DFT results

According to PBE+D3(BJ), a 2D form of YNbSe₄ (#10) (1L) has a work function of 5.69 eV.

According to DFT (LDA), the WMo₂ (0001) surface (#164) (film 8.2 angstroms in thickness) has a work function of 4.38 eV.

According to r2SCAN+D3(BJ)-ATM, the C54 titanium digermanide (100) surface (#70) (film 4.9 angstroms in thickness) has a work function of 4.71 eV.

According to DFT (PBEsol), the ordered Mg₀.₆Zn₀.₄O (100) surface (#12) (film 8.6 angstroms in thickness) has a work function of 5.11 eV.

According to revPBE, the (010) surface of Nb2AsP (Imm2) (6.8 Å film) has a work function of 4.47 eV.

At the DFT (PBE) level, the CrMoCN (112̄0) surface (#156) (film 5.6 angstroms in thickness) (remark: doubtful) shows a work function of 4.20 eV.

According to DFT (PBE), the NbWB₂ (010) surface (#38) (film 6.4 angstroms in thickness) has a work function of 4.42 eV.

According to DFT (PBEsol), the (010) surface of TiGeSi (P21/c) (4.9 Å film) has a work function of 3.98 eV.

At the DFT (PBE) level, a (100)-oriented surface of Au (gold) (#139) (film 11.9 angstroms in thickness) shows a work function of 4.87 eV. Measurements on Au (fcc, Fm-3m) find a work function of 5.22 eV (single crystal, (100) face).

At the RPBE level, the ordered Hf₀.₅Ti₀.₅N (101̄0) surface (#164) (film 5.3 angstroms in thickness) shows a work function of 3.43 eV.

According to DFT (PBEsol), a (101̄0)-oriented surface of Ni₂Ge (dinickel germanide) (#194) (film 13.8 angstroms in thickness) has a work function of 4.79 eV.

According to DFT (PBEsol), the fluorite-type Al₂Cu (110) surface (#225) (film 16.4 angstroms in thickness) has a work function of 4.57 eV.